Computed values

At the r2SCAN+rVV10 level, initially bare rutile SnO2(110), after replacing 3.1 O per nm² by S (periodic surface cell, 1.29 nm² in area) (remark: from a provisional projection; sensitive to the slab's thickness) shows an ICOHP(S-Sn), mean for added S bonded to 3 Sn of -3.87 eV and an average S–Sn ICOBI of added S atoms coordinated to 3 Sn of 0.61.